DFT results

| crystal | space group | system | method | energy of formation [eV] |
|---|---|---|---|---|
| HfTiBi | Pnma | neutral Bi vacancy, 24-atom cell, from the pure elements | DFT (r2SCAN) | 2.18 |